First-principles data

1. In3Ga [Cmmm]: PET-OMat-S (machine-learned potential) energy of formation 0.03 eV per atom